crystal & symmetry & functional & remark & transverse optical phonon frequency at the Γ point [cm-1] & experimental value \\
\hline
zincblende zinc sulfide & - & r2SCAN & - & 273 & zone-centre TO phonon = 271 cm⁻¹ (zincblende, 300 K) \\
zincblende gallium arsenide & F-43m & revTPSS & - & 259 & zone-centre TO phonon = 268.6 cm⁻¹ (zincblende, Raman) \\
spinel zinc thiochromite & Fd-3m & revPBE & the highest polar mode's & 350 & - \\
lead fluoride & Fm-3m & revTPSS & - & 105 & zone-centre TO phonon = 102 cm⁻¹ (fluorite, 298 K) \\
Ag2WO4 & Pnn2 & PBE+D3 & the highest polar mode's & 855 & - \\
zincblende indium phosphide & F-43m & PBE0 & - & 302 & zone-centre TO phonon = 307 cm⁻¹ (ZnS structure, infrared reflectivity oscillator fit) \\
rock-salt TiN & Fm-3m & HSE06+D3 & - & 588 & - \\
2H-tin disulfide & P-3m1 & LDA & the highest polar mode's & 336 & - \\
rocksalt rubidium chloride & - & HSEsol & - & 116 & zone-centre TO phonon = 120.5 cm⁻¹ (NaCl type, infrared absorption) \\
fluorite cadmium fluoride & - & HSEsol & - & 222 & zone-centre TO phonon = 209 cm⁻¹ (fluorite, 298 K) \\
K2NiF4-type strontium orthotitanate & - & PBE & the highest polar mode's & 517 & - \\
corundum-type Mg4Ta2O9 & P-3c1 & HSEsol & the highest polar mode's & 788 & - \\